Simulation summary

Within HSE, a neutral Sc vacancy (12-fold site) in Sc8Se (space group P-62m) (27-atom cell, Se-rich) (remark: doubtful: it includes the strain energy of another functional's geometry) is found to have a formation energy E_f of 1.4 eV.
Within r²SCAN+SOC, the neutral point defect Al_{Mg} in Mg2Pt4AlSi3 (space group P-4m2, #115) (40-atom simulation cell, with respect to the elemental phases) (remark: doubtful: it includes the strain energy of another functional's geometry) is found to have a formation energy E_f of 1.2 eV.
The neutral point defect As_{Ag} in CaAgAsO4 (space group Cmcm, #63) (28-atom simulation cell, with respect to the elemental phases) was studied in HSE, where its formation energy E_f equals 2.4 eV.
Within AM05, a neutral As vacancy in zinc-blende InAs (space group F-43m) (32-atom cell, In-rich) (remark: doubtful: it includes the strain energy of another functional's geometry) is found to have a formation energy E_f of 2.3 eV.